Calculated properties

According to DFT-PBEsol, NaAg3F4 (space group Pm-3m) has an E_mix (ref. AgF and NaF, both Fm-3m) of 13.13 meV/atom.